First-principles data

Crystal & Symmetry & Method & ω_p [eV] & Fermi velocity v_F (rms) [×10⁵ m/s] & Resistivity–mean free path product (ρλ) [×10⁻¹⁶ Ω m²] & Minimum unscreened plasma frequency [eV] & ħω_p (max) [eV] & ρλ product along the best axis [×10⁻¹⁶ Ω m²] \\
\hline
Al3PtCa3Si2 & P-62m & r2SCAN & 3.34 & 4.94 & 24.8 & 2.84 & 3.56 & 22.7 \\